First-principles data

Task: estimate the DFT-LDA result for F substituting for O (next to 1 Sn and 1 Ti) in Ba2TiSnO6 [Amm2] (16.7% F) (remark: doubtful).
Answer: theoretical maximum bandgap in the neighbourhood of the Fermi energy 0.631 eV

Q: What does r2SCAN meta-GGA give for Al substituting for Cd (next to 1 S and 3 Te) in Cd2STe [P3m1] (25% Al)?
A: The theoretical maximum bandgap in the neighbourhood of the Fermi energy is 0.492 eV and the theoretical occupied-unoccupied gap is 0.000 eV.

Task: estimate the GGA-PBEsol result for zinc-blende TiC [F-43m].
Answer: theoretical maximum bandgap in the neighbourhood of the Fermi energy 0.357 eV and theoretical occupied-unoccupied gap 0.357 eV

Q: What does GGA-PBE give for strontium vanadium manganese oxide (Sr₃VMnO₈) [R3m, rhombohedral]?
A: The theoretical maximum bandgap in the neighbourhood of the Fermi energy is 1.410 eV and the theoretical occupied-unoccupied gap is 1.163 eV.